## Fe$_{7}$Ni$_{3}$ intermetallic, film, in (100) orientation,, about 13 Å thick ({110} on the underlying cubic axes), with Ru for the outermost Fe
BLYP results
density of states within about 0.2 eV of the Fermi energy: 1.271 states/eV per atom
spin polarization near the Fermi level: -12.28 %
largest on-site spin moment: 2.436 μB

## Ba$_{8}$La intermetallic (I4/mmm)
HISS results
density of states within about 0.4 eV of the Fermi energy: 1.505 states/eV per atom

## HoTlSe2 (R-3m), (11-20) surface, 4.1 Å film
SevenNet-0 (machine-learned potential) results
surface energy σ: 0.37 J/m2

## Nb$_{6}$IrNi intermetallic (Pm$\bar{3}$)
r2SCAN results
density of states within about 0.4 eV of the Fermi energy: 0.818 states/eV per atom

## YHOS (P2$_{1}$/m)
r2SCAN results
unit-cell edge length a: 5.456 Å
cell length b: 3.917 Å
cell length c: 6.326 Å
crystal density: 3.700 g/cc
average nearest-neighbour interatomic distance: 1.751 Å
conventional-cell β: 113.7 deg

## Lu$_{3}$Te$_{2}$SeH$_{3}$ (R32)
PBEsol results
remark: doubtful
conduction-band effective mass: 0.22 m0

## Ag$_{5}$Cu$_{2}$ intermetallic (R$\bar{3}$m)
EAM (force field) results
lowest ω$_{opt}$(Γ) (< 0 if imaginary): 34.52 cm-1

## Pb$_{2}$GeO$_{4}$ (Fddd)
HSE06 results
conduction-band effective mass: 0.52 m0

## scandium indium nitride (ScIn$_{4}$N$_{5}$) (Cm), neutral N self-interstitial (N$_{\mathrm{i}}$), 30-atom cell
r2SCAN+rVV10 results
net spin magnetisation per cell: 1.016 μB
largest on-site spin moment: 0.309 μB

## Hf$_{5}$NbFe$_{4}$ intermetallic (P4/mmm), (101)-oriented surface, 12.2 Å film
r2SCAN results
electron work function: 3.92 eV

## PdCu5Zn6 (Cmmm), (010) surface, 5.7 Å film
HSE06 results
electron work function: 4.30 eV

## BaSnZnSb2 (Cc), S substituting for Sb (8-fold site), 1 in 12
MACE-MPA-0 (machine-learned potential) results
energy of substitution: -0.90 eV